## Ge3Sb2As2Te3 in P1
vdW-DF3-opt2 results
calculated smallest valence-to-conduction band separation at the same k-point: 0.18 eV

## SBr2 in Fdd2
r2SCAN+rVV10 results
calculated smallest valence-to-conduction band separation at the same k-point: 1.81 eV